First-principles data

| Formula | Space group | Theory | Result |
|---|---|---|---|
| PdGa5 | I4/mcm | r2SCAN meta-GGA | integrated solar absorptance A$_{sol}$ of an optically flat surface 29 %; plasmonic quality factor −ε$_{1}$/ε$_{2}$ at 633 nm 0.28; R(633 nm) 71 %; luminous transmittance in daylight (10 nm film) 9 %; 633 nm reflectivity contrast between light polarizations 10 points; avg. imaginary dielectric constant from band-to-band transitions (800–2500 nm) 58.7 |
| Al$_{4}$Ba$_{3}$Ge$_{4}$ | Immm | r2SCAN meta-GGA | integrated solar absorptance A$_{sol}$ of an optically flat surface 42 %; plasmonic quality factor −ε$_{1}$/ε$_{2}$ at 300 nm 0.62; R(300 nm) 57 %; luminous transmittance in daylight (10 nm film) 22 %; 300 nm reflectivity contrast between light polarizations 12 points |
| HgMg | Pm$\bar{3}$m | r²SCAN+rVV10 | integrated solar absorptance A$_{sol}$ of an optically flat surface 9 %; plasmonic quality factor −ε$_{1}$/ε$_{2}$ at 532 nm 5.88; R(532 nm) 93 %; luminous transmittance in daylight (10 nm film) 33 %; 532 nm reflectivity contrast between light polarizations 0 points; ratio of the two largest principal plasma energies (smaller/larger) 1 |
| GaZnLi$_{2}$ | P6$_{3}$/mmc | r²SCAN+rVV10 | integrated solar absorptance A$_{sol}$ of an optically flat surface 40 %; plasmonic quality factor −ε$_{1}$/ε$_{2}$ at 555 nm 0.00; R(555 nm) 45 %; luminous transmittance in daylight (10 nm film) 40 %; 555 nm reflectivity contrast between light polarizations 4 points; ratio of the two largest principal plasma energies (smaller/larger) 1 |
| RuV$_{2}$Si | F$\bar{4}$3m | r2SCAN meta-GGA | integrated solar absorptance A$_{sol}$ of an optically flat surface 49 %; plasmonic quality factor −ε$_{1}$/ε$_{2}$ at 633 nm 0.00; R(633 nm) 55 %; luminous transmittance in daylight (10 nm film) 12 %; 633 nm reflectivity contrast between light polarizations 0 points; avg. imaginary dielectric constant from band-to-band transitions (800–2500 nm) 11.8 |
| Zr$_{2}$CCl$_{2}$ | P$\bar{3}$m1 | r2SCAN meta-GGA | integrated solar absorptance A$_{sol}$ of an optically flat surface 51 %; plasmonic quality factor −ε$_{1}$/ε$_{2}$ at 633 nm 0.00; R(633 nm) 54 %; luminous transmittance in daylight (10 nm film) 79 % |
| Ru$_{2}$Y$_{2}$Ge | Immm | r2SCAN meta-GGA | integrated solar absorptance A$_{sol}$ of an optically flat surface 43 %; plasmonic quality factor −ε$_{1}$/ε$_{2}$ at 633 nm 0.00; R(633 nm) 50 %; luminous transmittance in daylight (10 nm film) 27 %; 633 nm reflectivity contrast between light polarizations 12 points; avg. imaginary dielectric constant from band-to-band transitions (800–2500 nm) 39.1 |
| PtSi$_{2}$ | Fm$\bar{3}$m | r2SCAN meta-GGA | integrated solar absorptance A$_{sol}$ of an optically flat surface 49 %; plasmonic quality factor −ε$_{1}$/ε$_{2}$ at 633 nm 0.00; R(633 nm) 30 %; luminous transmittance in daylight (10 nm film) 44 %; 633 nm reflectivity contrast between light polarizations 0 points; ratio of the two largest principal plasma energies (smaller/larger) 1 |